Computed values

Li<sub>2</sub>PtGa in F-43m was studied in r²SCAN + SOC (remark: not checked against measurements), where its squared Drude plasma energy equals 53.3 eV².
TiPt<sub>8</sub> in I4/mmm was studied in RPBE (remark: not checked against measurements), where its squared Drude plasma frequency (ħω_p)² along a equals 30.1 eV² and its square of the intraband plasma energy along the c axis equals 34.6 eV².
Within RPBE, YAu<sub>2</sub> in I4/mmm (remark: not checked against measurements) is found to have a squared Drude plasma frequency (ħω_p)² along a of 21.1 eV² and a square of the intraband plasma energy along the c axis of 24.8 eV².
C49 titanium disilicide in Cmcm was studied in RPBE (remark: not checked against measurements), where its squared Drude plasma frequency (ħω_p)² along a equals 11.6 eV², its (ħω_p,b)² equals 4.85 eV² and its square of the intraband plasma energy along the c axis equals 12.6 eV².
D8m pentatungsten trisilicide was studied in r²SCAN (remark: not checked against measurements), where its squared Drude plasma frequency (ħω_p)² along a equals 13.9 eV² and its square of the intraband plasma energy along the c axis equals 12.2 eV².
TaB in Cmcm was studied in r²SCAN + SOC (remark: not checked against measurements), where its squared Drude plasma frequency (ħω_p)² along a equals 15.6 eV², its (ħω_p,b)² equals 23.7 eV² and its square of the intraband plasma energy along the c axis equals 23.4 eV².
Rh<sub>2</sub>Si in Pnma was studied in RPBE (remark: not checked against measurements), where its squared Drude plasma frequency (ħω_p)² along a equals 7.88 eV², its (ħω_p,b)² equals 7.29 eV² and its square of the intraband plasma energy along the c axis equals 11.2 eV².
Within RPBE, Ta<sub>3</sub>Be<sub>2</sub> in P4/mbm (remark: not checked against measurements) is found to have a squared Drude plasma frequency (ħω_p)² along a of 15.8 eV² and a square of the intraband plasma energy along the c axis of 29.9 eV².